The etch step (*O)SiCl3 + HCl(g) → *OH + SiCl4(g) (HCl breaking the last Si-O back bond; once the site has reacted with 2 HCl) on amorphous SiO$_{2}$ surface bearing 4.1 OH per square nanometer (at the silicon atom that originally has one 1.61 Å Si-O bond and 2.01, 2.03 and 2.04 Å Si-Cl bonds, losing the 1.61 Å bond, 1.45 nm² per cell) was studied in r2SCAN+rVV10 (remark: one patch of a glass that a learned potential made; one site of one small amorphous model; the surface is metastable, as it has a lower form), where its position of the slab's highest filled level prior to reaction, with the vacuum level set to zero equals -8.06 eV, its E$_{LUMO}$ − E$_{vac}$ of the slab before reaction equals -1.65 eV, its slab HOMO energy vs. vacuum after reaction, with any gas-phase product removed equals -7.99 eV and its E$_{LUMO}$ − E$_{vac}$ of the slab (after the step, any gaseous product desorbed) equals -1.54 eV.
The etch step (*Ge)GeCl3 + HCl(g) → *GeH + GeCl4(g) (HCl breaking the last Ge-Ge back bond; once the site has reacted with 2 Cl2) on Si$_{0.5}$Ge$_{0.5}$(100)-(2×1):Cl (one Cl per dimer atom) (at the Ge initially coordinated to three Cl (2.17, 2.17, 2.18 Å) and one Ge (2.57 Å), cleavage of its 2.57 Å bond, 1.22 nm² surface cell) was studied in r2SCAN+rVV10 (remark: includes the strain of a crowded layer; its k-points omit Γ, so the gap may be too wide; one random arrangement of the alloy), where its position of the slab's highest filled level prior to reaction, with the vacuum level set to zero equals -6.58 eV and its E$_{LUMO}$ − E$_{vac}$ of the slab before reaction equals -5.01 eV.